DFT results

RbMn(SeO4)2 [P-1] was studied in r²SCAN shifted to the HSE06 gap, where its refractive index at long wavelengths equals 1.75, its electronic permittivity equals 3.06, its refractive index at 589 nm equals 1.79, its birefringence at long wavelengths equals 0.075, its birefringence at 589 nm equals 0.103 and its Abbe number equals 19. In the lab, BaWO4 (I41/a) shows a bulk modulus of 57 GPa. In the lab, BaWO4 (scheelite, I41/a) shows a pressure slope of the gap of 8.9 meV/GPa (direct gap). BaWO4 [I4_1/amd] was studied in DFT-r2SCAN, where its gap slope with pressure equals -2.0 meV/GPa, its calculated gap slope with log volume equals 0.11 eV, its calculated least direct gap slope with log volume equals -0.44 eV and its hydrostatic bulk modulus equals 56.6 GPa. Fe3Co2 [I4/mmm] was studied in DFT-r2SCAN, where its wavelength (dip in reflectance) equals 480 nm and its reflectance (dip in reflectance) equals 49 %. Within DFT-r2SCAN, Hf3B3C [Cmcm] is found to have a mean interband ε2 from 800 to 2500 nm of 21. MnBrF [P2_1/m] was studied in r²SCAN+U+rVV10, where its mean spins with what they induce (Mn) equals 5 μB. Within DFT-r2SCAN, KGaGeO4 [P31c] is found to have an electron density of states mass of 0.42 m_e, an effective density of conduction states at 300 K of 6.7e+18 per cm³, a distance to the next conduction band of 1.57 eV, a hole mass of 4.5 m_e, a hole density of states mass of 8.4 m_e and an effective density of valence states at 300 K of 6.1e+20 per cm³. Within r²SCAN+rVV10, ordered GeTe0.75S0.25 [P2/c] is found to have an electrons per atom (filled shells, Ge 4s) of 1.9, a band centre from the valence band top (filled shells, Ge 4s) of -7.57 eV, an electrons per atom (filled shells, Ge 4p) of 2.1, an electrons per atom (filled shells, Te 5s) of 1.8, a band centre from the valence band top (filled shells, Te 5s) of -11.64 eV and an electrons per atom (filled shells, Te 5p) of 4.1. Within DFT-r2SCAN, Sc2MoIr5B2 [P4/mbm] is found to have a states at the Fermi level per eV per atom of its element (Sc 3d) of 0.16, a states at the Fermi level per eV per atom of its element (Mo 4d) of 1.32, a states at the Fermi level per eV per atom of its element (Ir 5d) of 0.44 and a states at the Fermi level per eV per atom of its element (B 2p) of 0.15.